Calculations on CaSc2Zn6 [P6/mmm] with DFT (r2SCAN) yield a states at the Fermi level per eV per atom of its element (Ca 3d) of 0.54, a states at the Fermi level per eV per atom of its element (Sc 3d) of 1.14 and a states at the Fermi level per eV per atom of its element (Zn 3d) of 0.010.
With DFT (r2SCAN), we obtain for ThPt3Si [I4mm] a states at the Fermi level per eV per atom of its element (Th 6d) of 0.38, a states at the Fermi level per eV per atom of its element (Th 5f) of 0.19, a states at the Fermi level per eV per atom of its element (Pt 5d) of 0.18 and a states at the Fermi level per eV per atom of its element (Si 3p) of 0.31.